crystal  symmetry  case  functional  remark  surface energy σ [J/m2]
Cr-Ru compound CrRu<sub>2</sub>  No. 194  (10-10)-oriented surface, 3.6 Å film  r²SCAN  doubtful: it includes the strain energy of another functional's geometry  2.93
MgHgI2  R-3m  (11-20) surface, 6.1 Å film  LDA  doubtful: it includes the strain energy of another functional's geometry  0.18
AgSbSe(010)  No. 62  8.6 Å film  LDA  doubtful: it includes the strain energy of another functional's geometry  0.46
MgHfO3  R-3  (10-11) surface, 8.7 Å film  LDA  doubtful: it includes the strain energy of another functional's geometry  1.75
Ti-Cu-Ga compound Ti<sub>4</sub>CuGa<sub>5</sub>  No. 83  (101)-oriented surface, 13.1 Å film  GGA-PBEsol  -  2.21
Co-Al compound Co<sub>3</sub>Al  No. 225  (110)-oriented surface, 4.0 Å film  EAM (force field)  -  2.90
yttrium tetraboride(101)  No. 127  5.2 Å film  optB88-vdW  doubtful: it includes the strain energy of another functional's geometry  2.61
HfPtSi2  Pmn21  (010) surface, 17.1 Å film  PET-OMat-S (machine-learned potential)  -  1.61
Hf-Ti-Pd-Al compound HfTiPd<sub>4</sub>Al<sub>2</sub>  No. 187  (11-20)-oriented surface, 6.3 Å film  HISS  doubtful: it includes the strain energy of another functional's geometry  1.94
Mn-Au-Al compound Mn<sub>2</sub>Au<sub>3</sub>Al  No. 99  (110)-oriented surface, 4.8 Å film  HSE  doubtful: it includes the strain energy of another functional's geometry  0.82
La-Zn-In compound LaZn<sub>2</sub>In  No. 51  (001)-oriented surface, 15.3 Å film  r²SCAN  -  0.63
LuTeH(11-20)  No. 187  9.6 Å film  GGA-PBEsol  -  0.94
NbCoGe  F-43m  (110) surface, 10.0 Å film  SevenNet-0 (machine-learned potential)  -  1.56
Ag<sub>2</sub>Te<sub>2</sub>Se(100)  No. 12  6.9 Å film  mBEEF  doubtful: it includes the strain energy of another functional's geometry  0.35
Pd-Cu-Ga compound Pd<sub>3</sub>CuGa<sub>2</sub>  No. 123  (110)-oriented surface, 8.8 Å film  HISS+SOC  doubtful: it includes the strain energy of another functional's geometry  1.11
La3IrPt  C2/m  (001) surface, 9.4 Å film  optB88-vdW  doubtful: it includes the strain energy of another functional's geometry  0.81
cesium hexafluorotitanate(110)  No. 225  12.7 Å film  PET-MAD-S 1.6 (machine-learned potential)  -  0.19
VSiSb(100)  No. 129  5.3 Å film  GGA-PBEsol  -  1.85
Au-Pd-Sn compound Au<sub>2</sub>Pd<sub>3</sub>Sn<sub>2</sub>  No. 12  (001)-oriented surface, 13.1 Å film  OFR2  doubtful: it includes the strain energy of another functional's geometry  0.90
Ba<sub>2</sub>NaO<sub>6</sub>I(110)  No. 225  5.9 Å film  r²SCAN  -  0.86
pentacopper silicide(10-10)  No. 189  15.2 Å film  PET-OMAD-S (machine-learned potential)  -  1.74
HgLi<sub>2</sub>HF<sub>6</sub>(100)  No. 12  8.4 Å film  PET-MAD-S 1.6 (machine-learned potential)  -  0.26
ZrTiGe (zirconium titanium germanide)  No. 139  (001)-oriented surface, 22.3 Å film  optB88-vdW  doubtful: it includes the strain energy of another functional's geometry  1.87
NbIr  P4/mmm  (101) surface, 6.9 Å film  rVV10  doubtful: it includes the strain energy of another functional's geometry  2.59
Mg<sub>2</sub>SrP<sub>2</sub>O<sub>8</sub>(10-11)  No. 147  11.8 Å film  rMS-RPBEl  doubtful: it includes the strain energy of another functional's geometry  0.39
Rh-Au-Cu compound RhAuCu<sub>2</sub>  No. 123  (110)-oriented surface, 7.8 Å film  PET-OMAD-S (machine-learned potential)  -  1.79
Nb2Mo2CN3  P2/m  (110) surface, 5.1 Å film  r²SCAN  -  2.38
Mo5Ag  P2/m  (100) surface, 5.3 Å film  EAM (force field)  -  2.43
In<sub>3</sub>PSb<sub>2</sub>(11-20)  No. 164  8.0 Å film  MS-B86bl  doubtful: it includes the strain energy of another functional's geometry  0.41
Ag<sub>2</sub>SbTe<sub>2</sub>Se(010)  No. 36  10.8 Å film  LDA  doubtful: it includes the strain energy of another functional's geometry  0.23
La<sub>2</sub>Pd<sub>6</sub>B (lanthanum palladium boride)  No. 164  (0001)-oriented surface, 15.9 Å film  SevenNet-0 (machine-learned potential)  -  0.63
BaCuAlSi<sub>2</sub> (barium copper aluminum silicide)  No. 119  (100)-oriented surface, 8.7 Å film  PET-MAD-S 1.6 (machine-learned potential)  -  0.91